{"formula": "tetragonal SnMgCu2Te4(001) surface", "sg": "I-42m", "case": "terminated by a half-occupied layer of Cu over 2 Te", "xc": "r2SCAN+rVV10", "outward relaxation of surface Cu atoms relative to the slab center [Å]": -1.34}
{"formula": "scheelite-type barium tungstate", "case": "nitrogen on the oxygen site", "xc": "hybrid DFT (HSE06)", "(3+/2+) triple donor level above the valence band [eV]": 0.97, "(3+/2+) triple donor level below the conduction band [eV]": 5.34, "(0/-) acceptor level above the valence band [eV]": 2.65, "(0/-) acceptor level below the conduction band [eV]": 3.67}
{"formula": "GaN (gallium nitride)", "case": "boron–vacancy complex (B(Ga)–V(N))", "xc": "DFT (r2SCAN)", "(3+/+) transition level above the valence band [eV]": 0.16}
{"formula": "CuAu-I ordered InGaAs2", "sg": "P-4m2", "case": "As on In's site", "xc": "DD-RSH-CAM", "remark": "further charges may be stable", "(2+/+) double donor level above the valence band [eV]": 0.42, "(2+/+) double donor level below the conduction band [eV]": 0.38, "(+/0) donor level above the valence band [eV]": 0.75, "(+/0) donor level below the conduction band [eV]": 0.05}
{"formula": "monoclinic AuTeBr", "sg": "P2_1/c", "xc": "r2SCAN+rVV10", "E_exfol [meV/Å^2]": 18.9, "E_exfoliation [meV per atom]": 86, "ionisation energy of the monolayer [eV]": 6.47}
{"formula": "tetragonal In2Ba4Te2Se5", "sg": "P4/mbm", "case": "fluorine on the tellurium site", "xc": "r2SCAN+rVV10 with HSE06 band edges", "unpaired-electron count n_unp at a net charge of +1": 0.00, "unpaired-electron count n_unp at a net charge of -1": 0.00, "unpaired-electron count n_unp at a net charge of -2": 1, "unpaired-electron count n_unp at a net charge of -3": 0.00}
{"formula": "monoclinic wolframite scandium niobate", "case": "scandium vacancy, optimal growth conditions for forming the defect", "xc": "r2SCAN with HSE06 band edges", "remark": "further charges may be stable", "energy of defect formation with the Fermi level at the gap centre [eV]": 2.68}
{"formula": "cubic PtNa2H6", "sg": "Fm-3m", "case": "interstitial sodium", "xc": "hybrid DFT (HSE06)", "(+/0) donor level above the valence band [eV]": 4.48, "(+/0) donor level below the conduction band [eV]": 0.13}
{"formula": "β-ReCl4", "sg": "P2/c", "case": "(011) surface, ending in Cl over Cl, Cl and Cl", "xc": "r2SCAN+rVV10", "on-site magnetic moment μ of the outermost Re atoms [μB]": 1.26}
{"formula": "CdAlAsSe", "sg": "R3m", "case": "C on As's site", "xc": "hybrid DFT (HSE06)", "(0/-) acceptor level above the valence band [eV]": 0.07, "(0/-) acceptor level below the conduction band [eV]": 1.93}
{"formula": "AlN (aluminum nitride)", "case": "germanium–yttrium complex (Ge(Al)–Y(Al))", "xc": "PBE0", "remark": "the host may rearrange around Ge_Al–Y_Al(-1)", "(+/-) transition level above the valence band [eV]": 4.98}
{"formula": "β-sodium aluminate(010) surface", "case": "terminated by O over NaAl", "xc": "DFT (r2SCAN)", "energy of occupied surface states above the valence band maximum [eV]": 0.78, "E_CBM − E_SS (lowest unoccupied surface state) [eV]": 0.14, "directionally averaged tensile surface stress [N/m]": 0.1}
{"formula": "pyrite-type nickel disulfide", "sg": "Pa-3", "xc": "DFT (r2SCAN)", "S–S nearest-neighbor distance [Å]": 2.07, "shortest Ni–S bond length [Å]": 2.40}
{"formula": "tetragonal Ca2Sr2As2O(110) surface", "sg": "I4/mmm", "case": "terminated by a half-occupied layer of Ca over Sr2As2O", "xc": "r2SCAN+rVV10", "outward relaxation of surface Ca atoms relative to the slab center [Å]": -0.35}
{"formula": "orthorhombic Ba2As2S5(100) surface", "sg": "Pca2_1", "case": "terminated by S (out of AsS) over As (out of AsS), S, S, Ba2S, As2S, S, Ba2S, S, S, AsS, AsS, S, S, Ba2S, S, As2S, Ba2S, S, S, AsS, AsS and S", "xc": "r2SCAN+rVV10", "outward relaxation of surface S atoms relative to the slab center [Å]": -0.07}
{"formula": "monoclinic RhInCa2O6(10-1) surface", "sg": "P2_1/c", "case": "terminated by O over O, O and Ca2InRh", "xc": "DFT (r2SCAN)", "on-site magnetic moment μ of the outermost Rh atoms [μB]": 0.79}
{"formula": "tetragonal Ga2Te5 (digallium pentatelluride)", "sg": "I4/m", "case": "fluorine on the tellurium site, Wyck. 8h, x/a = 0.19, y/b = 0.33, z/c = 0, allowed chemical potentials that minimize the defect's E_f", "xc": "r2SCAN+rVV10 with HSE06 band edges", "remark": "further charges may be stable", "formation energy E_f of the defect with charge +1 for a Fermi level at the top of the valence band [eV]": 0.77, "formation energy E_f of the defect with charge -1 for a Fermi level at the top of the valence band [eV]": 2.79}
{"formula": "AgCuAl2O4", "sg": "P-6m2", "xc": "DFT (r2SCAN)", "heat of formation [eV per atom]": -2.23}
{"formula": "CaNbO3", "sg": "R3c", "case": "(01-12) surface, ending in O over Ca and, on the other side, ending in O over Nb", "xc": "DFT (r2SCAN)", "mean specific surface energy [J/m²]": 1.22, "directionally averaged mean tensile surface stress f [N/m]": 0.2}
{"formula": "tetragonal spinel LiZnNbO4", "sg": "P4322", "case": "(100) surface, ending in half a plane of Li over 2 O, from the bulk band edges", "xc": "DFT (r2SCAN)", "EA [eV]": 3.04}
{"formula": "CdI2-type zirconium ditelluride", "xc": "r2SCAN+rVV10", "density of states at the Fermi level with spin-orbit coupling [per eV per atom]": 0.26}
{"formula": "tetragonal MnPt (platinum manganese)", "sg": "P4/mmm", "case": "(001) slab, terminated by a half-occupied layer of Mn over Pt", "xc": "DFT (r2SCAN)", "surface energy per unit area [J/m²]": 2.30}
{"formula": "alpha-alumina", "sg": "R-3c", "case": "carbon–silicon complex (C(O)–Si(Al))", "xc": "DFT (r2SCAN)", "remark": "the host may rearrange around C_O–Si_Al(+7); C_O–Si_Al(+7) may not be converged", "metastable (7+/6+) transition level above the valence band [eV]": 0.37}
{"formula": "monoclinic SrP2", "sg": "P2_1/c", "case": "germanium on the phosphorus site, Wyck. 4e, frac. coords [0.43, 0.6, 0.28]", "xc": "r2SCAN with HSE06 band edges", "unpaired-electron count n_unp at a net charge of +1": 0.00, "unpaired-electron count n_unp at a net charge of 0": 1, "unpaired-electron count n_unp at a net charge of -1": 0.00}
{"formula": "m-zirconia", "case": "gallium–scandium complex (Ga(Zr)–Sc(Zr))", "xc": "hybrid DFT (HSE06)", "total magnetization for charge state q = -2 [μB]": 0}
{"formula": "Y3Ag2Zn9", "sg": "Immm", "case": "(001) surface, ending in Y over 2 Zn", "xc": "DFT (r2SCAN)", "directionally averaged tensile surface stress [N/m]": 0.5}
{"formula": "monoclinic SrSnP2O8", "sg": "C2/c", "case": "lithium on the strontium site", "xc": "r2SCAN with HSE06 band edges", "remark": "further charges may be stable", "(0/-) acceptor level above the valence band [eV]": 1.65, "(0/-) acceptor level below the conduction band [eV]": 4.17}
{"formula": "hafnon (hafnium silicate)", "case": "phosphorus–titanium complex (P(Si)–Ti(Hf))", "xc": "PBE0", "remark": "P_Si–Ti_Hf(-5) may not be converged; some electrons of P_Si(-3) may be the host's own", "binding energy of the complex (energy cost of separating the pair) for P(Si)^3- + Ti(Hf)^2- -> (P(Si)–Ti(Hf))^5- [eV]": -0.78}
{"formula": "tetragonal Cd2HgMgS4", "sg": "I-42m", "case": "indium on the cadmium site", "xc": "r2SCAN+rVV10 with HSE06 band edges", "(+/0) donor level above the valence band [eV]": 2.19, "(+/0) donor level below the conduction band [eV]": 0.03}
{"formula": "InGaAlSb3", "sg": "Imm2", "case": "Mg on Al's site, in the growth that favours it most", "xc": "r2SCAN+rVV10 with HSE06 band edges", "energy of defect formation with the Fermi level at the gap centre [eV]": 0.26}
{"formula": "monoclinic AlGaTe3(010) surface", "sg": "Cc", "case": "terminated by AlTe2 over Te, from the bulk band edges", "xc": "r2SCAN+rVV10", "ionisation energy [eV]": 5.11}
{"formula": "monoclinic Al2CaBa2As4", "sg": "C2/m", "case": "silicon on the aluminum site, optimal growth conditions for forming the defect", "xc": "r2SCAN+rVV10 with HSE06 band edges", "energy of defect formation with the Fermi level at the gap centre [eV]": 0.76}